| Compound | Symmetry | System | Functional | Remark | Result |
|---|---|---|---|---|---|
| trigonal Ga7InSe6S2 | P3m1 | at 0.5 GPa | r2SCAN+D3(BJ) | - | lowest Γ-point phonon frequency excluding acoustic modes (imaginary reported as negative) 14.03 1/cm |
| Li3NbS4 | P-43m | - | DFT (r2SCAN) | - | lowest Γ-point phonon frequency excluding acoustic modes (imaginary reported as negative) 94.25 1/cm |
| tetragonal Al3CoRe2 | P4/mmm | - | DFT (LDA) | - | average DOS within approximately ±0.2 eV of the Fermi level 0.793 states/eV per atom |
| tetragonal VTi2Si2 | P4/mbm | [110] axis strained uniaxially by +0.5% | DFT (r2SCAN) | - | lowest Γ-point phonon frequency excluding acoustic modes (imaginary reported as negative) 148.0 1/cm |
| Ga2BiSbS4 | P2 | - | optB88-vdW | doubtful: it includes the strain energy of another functional's geometry | excess enthalpy over a mechanical mixture of P2/c GaBiS2 and P2/c GaSbS2 -0.819 meV per atom |
| tetragonal In2AgPSe2 | I-4m2 | biaxially strained by +0.5% in the (001) plane | optPBE-vdW | - | V/N 28.6 Å^3/atom |
| rhombohedral Lu2SbTe | R3m | - | mBEEF | doubtful: the cell isn't fully relaxed | average DOS within approximately ±0.2 eV of the Fermi level 0.552 states/eV per atom; Fermi velocity averaged over the Fermi surface 3.872 10⁵ m/s |
| tetragonal Hf2Ge | I4/mcm | [100] axis strained uniaxially by +3% | DFT-PBEsol | - | directionally averaged bare plasma frequency 3.649 eV; direction-averaged resistivity scaling figure of merit (ρ0λ) 18.94 10⁻¹⁶ Ω m²; strain energy 11.22 meV per atom; uniaxial normal stress (compression negative) 6.236 GPa |